formula	symmetry	case	method	result
MoS2	P-6m2	+3% biaxial strain in the (0001) plane, other dimensions held	rev-vdW-DF2	energy relative to the unstrained cell 26.10 meV/atom; mean in-plane stress, positive in tension 7.144 GPa
stannite Cu2ZnSnS4	-	[110] axis strained uniaxially by +0.75%	LDA	energy relative to the unstrained cell 0.308 meV/atom; uniaxial stress, positive in tension 0.672 GPa